Calculated properties

Within r2SCAN+rVV10, a substrate-free Hf0.5Zr0.5O2 film with a thickness of 6 cation layers, cut parallel to the (101) plane of the polar Pca21 crystal (spontaneous polarization along c, Hf/Zr/Hf/Zr plane sequence, 3 H2O/37 Å² adsorbed on each face, 1 H⁺/37 Å² shifted from the + face to the − face) (remark: not checked against measurements; the bare film is only metastable) is found to have a reaction energy ΔE_rxn for H2O uptake (per cell, bare-film reference, negative if downhill) of -10.315 eV.
a slab model of the antipolar orthorhombic Pbca ZrO2 (001) surface (free-standing, 6 cation layers) (indexed with a = 10.1 Å, b = 5.3 Å, c = 5.1 Å, coverage of 2 H2O per 53 Å² on each surface) was studied in r2SCAN on r2SCAN+rVV10 geometries (remark: the same calculation in r2SCAN+rVV10 missed its lab check; the bare film is only metastable), where its integral adsorption energy per H2O, starting from the uncovered film (negative for exothermic uptake) equals -2.188 eV.